First-principles data

face-centered cubic rhodium(111)/orthorhombic indium(I) bromide (010) junction, coincidence cell 2
functional: r²SCAN+rVV10
shortest distance across: 2.57 Å
interface dipole: 1.52 eV

orthorhombic Sr2PdO3(001)/tetragonal lead titanate (210) junction
functional: r²SCAN+rVV10
shortest distance across: 1.92 Å
interface dipole: -1.88 eV